First-principles data

rhombohedral GeSi₈C (space group R3m), at 8 GPa by MACE-MPA-0 (machine-learned potential) → V/N 17.4 Å^3/atom
orthorhombic TiZr₂SiO₈ (space group Imm2) by DFT-HSE06 → V/N 10.8 Å^3/atom